Simulation summary

Task: estimate the PBE result for a (110)-oriented γ-cuprous chloride surface (9.4 Å slab) (remark: doubtful: it includes the strain energy of another functional's geometry).
Answer: surface energy -0.06 J/m²

Q: What does BLYP give for a (110)-oriented cubic TiFeSb surface in F-43m, #216 (6.2 Å slab) (remark: doubtful: it includes the strain energy of another functional's geometry)?
A: The surface energy is 1.16 J/m².

Q: What does rigid-ion Morse (force field) give for the (001) surface of rutile GeO2 in P42/mnm (7.2 Å film)?
A: The surface energy is 2.65 J/m².

Q: What does PBE give for a (11-20)-oriented hexagonal HfTaN₂ surface in P-6m2, #187 (7.5 Å slab) (remark: doubtful: it includes the strain energy of another functional's geometry)?
A: The surface energy is 2.44 J/m².

Q: What does PET-OMat-S (machine-learned potential) give for a (11-20)-oriented rhombohedral Hf₂Zr₂CN₃ surface in R3m, #160 (8.1 Å slab)?
A: The surface energy is 2.51 J/m².

Q: What does SevenNet-0+D3(BJ) (machine-learned potential) give for a (0001)-oriented alpha-quartz silicon dioxide surface (7.3 Å slab)?
A: The surface energy is 2.43 J/m².
In experiments on SiO2 (quartz, P3121), the mean surface energy is 0.78 J/m² (powder).

Task: estimate the PBEsol result for a (010)-oriented alpha-HGaO₂ surface in Pnma, #62 (6.0 Å slab).
Answer: surface energy 1.13 J/m²

Q: What does PET-MAD-S 1.6 (machine-learned potential) give for a (001)-oriented rutile magnesium fluoride surface (4.6 Å slab)?
A: The surface energy is 1.27 J/m².